Crystal  Symmetry  Functional  Effective mass of electrons [m_0]
cubic perovskite caesium lead bromide  -  PBEsol  0.19
AlPS4  I-4  TPSS  0.89